{"compound": "CdSbP", "space_group": "C2", "method": "PET-OMAD-S (machine-learned potential)", "ΔEf [eV/atom]": 0.00}
{"compound": "tetragonal Ag₄Al₃ intermetallic", "space_group": "I4/mmm, no. 139", "method": "PET-OMat-S (machine-learned potential)", "mean atomic volume [Å3/atom]": 17.0}